r2SCAN run on beta-Si₃N₄, O interstitial next to the O interstitial (Oᵢ–Oᵢ), minimum-energy configuration at every charge state (remark: the supercell may bias an open shell's anisotropy; not checked against measurements) finished: lowest principal value of the elastic dipole tensor for q = -1, EF = E_VBM (positive = expansive) = 7.5 eV, elastic dipole tensor, middle principal component, q = -1, EF at VBM, positive if the defect expands the lattice = 19.0 eV, largest principal value of the elastic dipole tensor in charge state -1 with the Fermi level at the VBM (positive for lattice expansion) = 30.0 eV
HSE06 run on wurtzite GaN (space group P63mc), Pd on Ga's site, in its lowest form at each charge (remark: not checked against measurements) finished: lowest principal value of the elastic dipole tensor for q = -1, EF = E_VBM (positive = expansive) = 5.6 eV, elastic dipole tensor, middle principal component, q = -1, EF at VBM, positive if the defect expands the lattice = 7.7 eV, largest principal value of the elastic dipole tensor in charge state -1 with the Fermi level at the VBM (positive for lattice expansion) = 10.9 eV
HSE06 run on ZnO, Co at the Zn position (Co_Zn), minimum-energy configuration at every charge state (remark: not checked against measurements) finished: lowest principal value of the force dipole tensor at defect charge q = 0 (positive when it dilates the crystal) = 0.1 eV, intermediate principal elastic dipole component, charge 0 (sign convention: positive = expansive) = 0.2 eV, elastic dipole tensor, max. principal value (q = 0, > 0 for expansion) = 0.2 eV
r2SCAN run on m-HfO₂, Te at the O position (Te_O), minimum-energy configuration at every charge state (remark: not checked against measurements) finished: lowest principal value of the elastic dipole tensor for q = +2, EF = E_VBM (positive = expansive) = 13.1 eV, elastic dipole tensor, middle principal component, q = +2, EF at VBM, positive if the defect expands the lattice = 20.4 eV, largest principal value of the elastic dipole tensor in charge state +2 with the Fermi level at the VBM (positive for lattice expansion) = 31.0 eV
HSE06 run on bixbyite In₂O₃, Ru interstitial (Ruᵢ), minimum-energy geometry along the jump path (remark: the supercell may bias an open shell's anisotropy; not checked against measurements) finished: lowest principal value of the elastic dipole tensor for q = +2, EF = E_VBM (positive = expansive) = 9.1 eV, elastic dipole tensor, middle principal component, q = +2, EF at VBM, positive if the defect expands the lattice = 9.1 eV, largest principal value of the elastic dipole tensor in charge state +2 with the Fermi level at the VBM (positive for lattice expansion) = 10.6 eV
HSE06 run on quartz (SiO₂) (space group P3₂21), B at the Si position next to the F interstitial (B_Si–Fᵢ), minimum-energy configuration at every charge state (remark: the supercell may bias an open shell's anisotropy; not checked against measurements) finished: lowest principal value of the elastic dipole tensor for q = -1, EF = E_VBM (positive = expansive) = -1.7 eV, elastic dipole tensor, middle principal component, q = -1, EF at VBM, positive if the defect expands the lattice = 1.4 eV, largest principal value of the elastic dipole tensor in charge state -1 with the Fermi level at the VBM (positive for lattice expansion) = 3.9 eV
r2SCAN run on α-Al₂O₃ (space group R3̄c), Cl interstitial (Clᵢ), minimum-energy geometry along the jump path (remark: a rival form or path lies close; not checked against measurements) finished: lowest principal value of the elastic dipole tensor for q = +1, EF = E_VBM (positive = expansive) = 22.8 eV, elastic dipole tensor, middle principal component, q = +1, EF at VBM, positive if the defect expands the lattice = 37.8 eV, largest principal value of the elastic dipole tensor in charge state +1 with the Fermi level at the VBM (positive for lattice expansion) = 43.1 eV
HSE06 run on monoclinic ZnGaInO₄ (space group P2/m), Nb at the Ga position (Nb_Ga), chemically ordered cations, lowest-energy relaxed structure in each charge state (remark: not checked against measurements) finished: lowest principal value of the elastic dipole tensor for q = +2, EF = E_VBM (positive = expansive) = 5.6 eV, elastic dipole tensor, middle principal component, q = +2, EF at VBM, positive if the defect expands the lattice = 8.5 eV, largest principal value of the elastic dipole tensor in charge state +2 with the Fermi level at the VBM (positive for lattice expansion) = 18.9 eV